- KTiSn<sub>2</sub>Cl<sub>8</sub> in P2/m, monoclinic: r2SCAN+U+rVV10 electron density of states mass 2.0 m_e, effective density of conduction states at 300 K 7e+19 per cm³, distance to the next conduction band of its spin 0.09 eV, hole mass 11 m_e, hole density of states mass 11 m_e, effective density of valence states at 300 K 8.7e+20 per cm³
- Cd4GeS6 in Cc: DFT (r2SCAN) electron density of states mass 0.23 m_e, effective density of conduction states at 300 K 2.7e+18 per cm³, distance to the next conduction band 0.85 eV, hole mass 1.3 m_e, hole density of states mass 1.4 m_e, effective density of valence states at 300 K 4.2e+19 per cm³
- Rb2NaReO4 in I-4: DFT (r2SCAN) electron density of states mass 1.8 m_e, effective density of conduction states at 300 K 6.1e+19 per cm³, distance to the next conduction band 0.38 eV, hole mass 6.4 m_e, hole density of states mass 15 m_e, effective density of valence states at 300 K 1.5e+21 per cm³
- CsAgInF<sub>6</sub> in Imma, orthorhombic: DFT (r2SCAN) electron density of states mass 7.1 m_e, effective density of conduction states at 300 K 4.7e+20 per cm³, distance to the next conduction band of its spin 3.53 eV, hole mass 7.0 m_e, hole density of states mass 6.0 m_e, effective density of valence states at 300 K 3.7e+20 per cm³
- C<sub>6</sub>H<sub>22</sub>N<sub>2</sub>O<sub>6</sub>P<sub>2</sub> in P2<sub>1</sub>/c, monoclinic: r2SCAN+rVV10 electron density of states mass 2.4 m_e, effective density of conduction states at 300 K 9.3e+19 per cm³, distance to the next conduction band 0.00 eV, hole mass 15 m_e, hole density of states mass 13 m_e, effective density of valence states at 300 K 1.2e+21 per cm³
- BaSr<sub>2</sub>RhO<sub>6</sub> in P2<sub>1</sub>/c, monoclinic: DFT (r2SCAN) electron density of states mass 6.7 m_e, effective density of conduction states at 300 K 4.3e+20 per cm³, distance to the next conduction band of its spin 0.00 eV, hole mass 15 m_e, hole density of states mass 14 m_e, effective density of valence states at 300 K 1.4e+21 per cm³
- RbHg2F in Cmcm: r2SCAN+rVV10 electron density of states mass 1.3 m_e, effective density of conduction states at 300 K 3.9e+19 per cm³, distance to the next conduction band 1.04 eV, hole mass 1.3 m_e, hole density of states mass 2.9 m_e, effective density of valence states at 300 K 1.2e+20 per cm³
- CsRu(SO4)2 in R-3: DFT (r2SCAN) electron density of states mass 14 m_e, effective density of conduction states at 300 K 1.4e+21 per cm³, distance to the next conduction band of its spin 1.40 eV, hole mass 14 m_e, hole density of states mass 12 m_e, effective density of valence states at 300 K 1e+21 per cm³
- YScWO6 in P-31c: DFT (r2SCAN) electron density of states mass 7.6 m_e, effective density of conduction states at 300 K 5.2e+20 per cm³, distance to the next conduction band 0.02 eV, hole mass 4.6 m_e, hole density of states mass 14 m_e, effective density of valence states at 300 K 1.3e+21 per cm³
- Cs2Rb2ZnBi2 in R-3m: r2SCAN+rVV10 electron density of states mass 0.24 m_e, effective density of conduction states at 300 K 3e+18 per cm³, distance to the next conduction band 1.40 eV, hole mass 1.5 m_e, hole density of states mass 3.4 m_e, effective density of valence states at 300 K 1.6e+20 per cm³
- Na9O2Br3 in P-3m1: DFT (r2SCAN) electron density of states mass 0.41 m_e, effective density of conduction states at 300 K 6.6e+18 per cm³, distance to the next conduction band 1.48 eV, hole mass 1.3 m_e, hole density of states mass 2.5 m_e, effective density of valence states at 300 K 9.8e+19 per cm³
- CsGaSn<sub>2</sub>F<sub>8</sub> in P-1, triclinic: DFT (r2SCAN) electron density of states mass 1.1 m_e, effective density of conduction states at 300 K 2.7e+19 per cm³, distance to the next conduction band 1.40 eV, hole mass 2.2 m_e, hole density of states mass 4.9 m_e, effective density of valence states at 300 K 2.7e+20 per cm³